rhombohedral Al7PAs2Sb4 in R3m was studied in DFT (r2SCAN), where its formation energy from the elements equals -0.37 eV per atom.
Within WC, TaRu2Al2Ge in I4/mmm (remark: doubtful: it includes the strain energy of another functional's geometry) is found to have a formation energy from the elements of -0.42 eV per atom.
tetragonal Ti2GeSiO8 in I-4 was studied in SevenNet-0 (machine-learned potential), where its formation energy from the elements equals -2.50 eV per atom.
Within mBEEF, rhombohedral SbBTe in R-3m (remark: doubtful: it includes the strain energy of another functional's geometry) is found to have a formation energy from the elements of 0.49 eV per atom.
hexagonal MgScAu in P-62m was studied in DFT-PBEsol, where its formation energy from the elements equals -0.61 eV per atom.
Within optPBE-vdW, hexagonal Pd2Co3In3 in P-62m (remark: doubtful: it includes the strain energy of another functional's geometry) is found to have a formation energy from the elements of 0.07 eV per atom.
Within SCAN+rVV10, tetragonal PdAgSn4 in P4/mmm is found to have a formation energy from the elements of -0.15 eV per atom.
Within AM05, tetragonal Li2PbSnS2Se2 in P-42_1m (remark: doubtful: it includes the strain energy of another functional's geometry) is found to have a formation energy from the elements of -0.75 eV per atom.
Within RPA@r2SCAN, tetragonal Mg3IrAu2 in P4/mmm is found to have a formation energy from the elements of -0.49 eV per atom.
Cu3AsTe4 in I-42m was studied in PET-OMat-S (machine-learned potential), where its formation energy from the elements equals -0.05 eV per atom.
orthorhombic Ge4SOTe2 in Fmm2 was studied in DFT-PBEsol, where its formation energy from the elements equals -0.27 eV per atom.
orthorhombic Cu2FeGeSe4 in Pmn2_1 was studied in PET-OMat-S (machine-learned potential) (remark: not the ground state), where its formation energy from the elements equals -0.21 eV per atom.